formula; system; method; remark; pKa at 25 °C
acid–base equilibrium [Bi(NH2OH)(H2O)7]³⁺ ⇌ H⁺ + [Bi(NH2OH)(OH)(H2O)6]²⁺ in aqueous medium; ligand, in any protonation state: hydroxylamine; ωB97M-V/C-PCM//B3LYP-D4 with no outer waters and a literature proton hydration energy; the same calculation in ωB97M-V/SMD missed its lab check; -6.0